Calculated properties

SevenNet-0 (machine-learned potential) run on orthorhombic TiHfSi₂ (No. 31), +2% uniaxial deformation along [100] finished: E_strain = 2.321 meV/atom, applied uniaxial stress (σ > 0 for tension) = 2.323 GPa
PBEsol run on TaW3 (Pm-3n), -1% biaxial strain in the (110) plane finished: volume per atom = 16 Å3/atom